DFT results

When the vacancy-mediated W self-diffusion jump in W₅Si₃ [I4/mcm] (2.73 Å hop between equivalent W 16k sites, jump vector (-0.2, 0.2, 0) in fractional coordinates) is calculated with LAK + a wind-force scattering model (remark: the same calculation in r2SCAN missed its lab check; the calculated sign isn't robust; its sign is often wrong in transition metals), the electron-wind coefficient K, the wind's effective charge times the resistivity (negative if pushed along the electron flow) (current along the jump) is -28 μΩ cm.

When the vacancy-mediated Al self-diffusion jump in Al₅Mo [R3̄c] (2.76 Å hop from the 12c to the 18e Wyckoff position of Al, displacement (0.32, 0.33, -0.09) in fractional coordinates) is calculated with r2SCAN + a wind-force scattering model (remark: this method missed its lab check; the calculated sign isn't robust; its sign is often wrong in transition metals), the electron-wind coefficient K, the wind's effective charge times the resistivity (negative if pushed along the electron flow) (current along the jump) is -5 μΩ cm, the electron-wind coefficient K, the wind's effective charge times the resistivity (negative if pushed along the electron flow) (current along c) is -1 μΩ cm and the electron-wind coefficient K, the wind's effective charge times the resistivity (negative if pushed along the electron flow) (current across c) is -13 μΩ cm.